Calculated properties

| crystal | space group | functional | calculated electronic band gap [eV] |
|---|---|---|---|
| TlMoSe2 | P63/mmc | r2SCAN+rVV10 | 0.00 |
| NaLi2Sr8Cu2Si4I2Cl3 | R-3m | HSE06 | 0.59 |